First-principles data

We ran r²SCAN+rVV10 on SrBi2 [Cmcm] and found that its formation enthalpy is -0.72 eV per atom.